* α-quartz germanium dioxide in P3221, no. 154: GW (G₀W₀@PBE) calculated band gap 5.71 eV; vs experiment: band gap = 6.6 eV (hexagonal, quartz type)